Calculated properties

formula & system & theory & remark & result \\
\hline
Ru(0001) with 6.0 Cl/nm² on the terrace & etch step *RuOCl + *Cl → RuOCl2(g) (the Ru is an adatom, and takes Cl from the terrace), 1.01 nm² surface cell & rev-vdW-DF2//r²SCAN+rVV10 & not checked against measurements; its electronic state is in doubt & ΔE$_{rxn}$ before desorption of the products -0.05 eV \\
reaction of adsorbed MoOCl$_3$ with adsorbed SiH$_3$ to form adsorbed MoOCl$_2$ and SiH$_3$Cl on Mo(110) & - & optB88-vdW//rev-vdW-DF2 & this method puts whole depositions too far uphill & ΔE$_{rxn}$ (species adsorbed separately) 0.61 eV \\